Calculated properties

monoclinic Mg2SrZn2 in C2/m; DFT-PBEsol; min. optical phonon freq. at Γ (imag. as negative) 86.06 cm⁻¹; total EPC strength λ 0.421; mean free path l_e of conduction electrons at room temperature 7.476 nm
cubic ordered Zr0.5Ti0.5Cl3 in Fm-3m; DFT-PBEsol (remark: not the ground state); net spin moment 0.19 μB per atom